Computed values

| compound | space group | system | theory | phonon frequency below which 50% of the heat is carried [1/cm] | phonon frequency below which 90% of the heat is carried [1/cm] |
|---|---|---|---|---|---|
| CaZnSiO4·H2O | #9 | absolute temperature 300 K | r²SCAN | 66 | 143 |
| HgGa4As4S | R3m | at 600 K | r²SCAN | 80 | 145 |